Simulation summary

Formula, Symmetry, Method, ε′(633 nm), Imaginary relative permittivity (2nk) at 633 nm
Zr2InB2, "Cmmm, orthorhombic", r2SCAN, 9.8, 24
Y4Rh7Ge6, "Im-3m, cubic", r2SCAN, 5.3, 28
Zr3Pd4Zn4, "Immm, orthorhombic", r2SCAN, -7.6, 19
La2MgCoAl, "P4/mmm, tetragonal", r2SCAN, -6.1, 15
Ca5PtAu4, "P4/mmm, tetragonal", r2SCAN, -4.4, 8.5
Sc5CS4, "I4/m, tetragonal", r2SCAN, 0.85, 2.7
Sr2MgZn6, P-3m1, r2SCAN, -18, 13
Sc6Ni5Cu, "Cmmm, orthorhombic", r2SCAN, -0.77, 6.8